Simulation summary

Crystal; Symmetry; Method; Crystallographic density Dx [g/cm3]; Energy relative to competing phases [meV atom⁻¹]; DOS at EF [per eV per atom]
orthorhombic Zr2Si3; Pmmn, no. 59; DFT (PBEsol); 5.28; 23; 0.24